First-principles data

Q: What does r²SCAN+rVV10 give for SiMe3F adsorbed on bare Ru(0001) (molecular adsorption, coverage 0.99 nm⁻²) (remark: at best metastable, as a reacted form is lower in r2SCAN+rVV10)?
A: The closest bonding distance of adsorbate F to surface Ru is 2.36 Å and the largest change in Si–F bond distance upon adsorption is 0.036 Å.